First-principles data

| Crystal | Symmetry | Method | Result |
|---|---|---|---|
| Y2MnRuSi2 | P-4m2, tetragonal | r²SCAN | zz component of the Ru electric-field-gradient tensor in its principal axis system -1.96 ×10²¹ V/m²; Ru quadrupolar asymmetry parameter ηQ 0.00; absolute value of eQV_zz/h at the ruthenium nucleus 21.8 MHz; Ru NQR frequency ν_NQR (highest line) 6.55 MHz; zz component of the Si electric-field-gradient tensor in its principal axis system 0.23 ×10²¹ V/m²; Si quadrupolar asymmetry parameter ηQ 0.46 |
| NbSe4 | P4/mcc, tetragonal | r²SCAN | real part of the dielectric function at 633 nm 12; ε2 at 633 nm 9.8 |
| Pd8Pt2Ga | C2/m | r²SCAN | PDOS(EF) of palladium 4d orbitals per eV per atom of Pd 1.21; PDOS(EF) of platinum 5d orbitals per eV per atom of Pt 1.65; PDOS(EF) of gallium 4s orbitals per eV per atom of Ga 0.085; PDOS(EF) of gallium 4p orbitals per eV per atom of Ga 0.15 |
| Ca4Ti4O11 | P1, triclinic | r2SCAN+U | average Ca Bader charge 1.58 e; average Ti Bader charge 2.14 e; average O Bader charge -1.35 e |
| Ca2MnPt4Si3 | P-4m2, tetragonal | r²SCAN | DOS(EF) (with SOC) 0.40 per eV per atom; cohesive energy per atom with spin-orbit coupling (SOC) 5.16 eV/atom |
| Al2TiBr8 | Pnnm, orthorhombic | r2SCAN+U+rVV10 shifted to the HSE06 gap | energy at which direct absorption first reaches 1 per micrometre 4.25 eV; calculated energy difference ΔE (absorption onset minus band gap) 1.20 eV; energy at which direct absorption first reaches 10 per micrometre 5.61 eV; direct absorption coefficient at 589 nm 0.00 per μm; maximum theoretical PV efficiency for a 0.5-micrometer-thick absorber (direct absorption only) 0.1 % |
| Y5InSn2 | I4/mcm, tetragonal | r²SCAN | bulk modulus B 57 GPa |
| Hf5FeRh4 | P4/mmm, tetragonal | r²SCAN | DOS(EF) (with SOC) 0.67 per eV per atom; cohesive energy per atom with spin-orbit coupling (SOC) 6.33 eV/atom |
| RbGePo3 | P-1, triclinic | r2SCAN+rVV10 | volume 38.9 Å³/atom |
| SrYMg2 | P4/mmm | r²SCAN | zz component of the Mg electric-field-gradient tensor in its principal axis system 0.00 ×10²¹ V/m² |
| Tb2Ru2O7 | Fd-3m | r²SCAN | average Tb Bader charge 2.22 e; average Ru Bader charge 1.90 e; average O Bader charge -1.18 e |
| LaYAgZn | P4mm, tetragonal | r²SCAN | average Bader volume per La atom 25.5 Å³; average Bader volume per Y atom 17.4 Å³; average Bader volume per Ag atom 30.1 Å³; average Bader volume per Zn atom 27.3 Å³ |
| sodium dichromate(VI) (Na2Cr2O7) | P-1, triclinic | r2SCAN shifted to the HSE06 gap | energy at which direct absorption first reaches 1 per micrometre 4.11 eV; calculated energy difference ΔE (absorption onset minus band gap) 0.07 eV; energy at which direct absorption first reaches 10 per micrometre 4.20 eV; direct absorption coefficient at 589 nm 0.00 per μm; maximum theoretical PV efficiency for a 0.5-micrometer-thick absorber (direct absorption only) 0.0 % |
| CsK2TaO4 | I-42m, tetragonal | r2SCAN+SOC | spin-splitting energy ΔE (VB) 0.00 meV; spin splitting of the conduction band 0.00 meV |
| C26H16CuN4O4 | P-1, triclinic | r2SCAN+rVV10 | B/G 2.43; longitudinal wave speed cL 4.29 km/s; sound velocity vT (shear mode) 2.21 km/s; mean sound speed 2.47 km/s; Debye temperature 338 K; lower limit of lattice thermal conductivity 1.0 W/(m·K) |
| La2Ir4Ga3Sb | P-4m2, tetragonal | r²SCAN | reflectance at 450 nm 50 %; reflectance at 550 nm 50 %; reflectance at 633 nm 55 %; reflectance at 650 nm 57 % |